Calculated properties

Within AM05, the magnesium cadmium zinc telluride MgCdZn3Te5 (R3m) is found to have a calculated smallest direct gap of 1.068 eV.